{"compound": "bare Si(100), with buckled dimers (p(2×2)) versus amorphous Si2N2O with 1.7 NH2, 3.4 OH and 3.4 NH per nm²", "system": "initial uptake of methylsilane with no inhibitor, precursor pressure at the surface 10 Pa", "method": "transition-state theory on rev-vdW-DF2//r2SCAN+rVV10 (no better than guessing on published processes)", "remark": "this method missed its lab check on sticking probabilities; first steps on ideal surfaces, not a film's selectivity; one patch of a glass that a learned potential made; the slab has a lower form; this approach missed its lab check on selectivity; uptake on bare Si may be too low", "log₁₀ of the uptake rate on bare Si relative to that on Si2N2O (T = 400 °C)": 8.5, "log₁₀ of the uptake rate on bare Si relative to that on Si2N2O (T = 500 °C)": 7.1}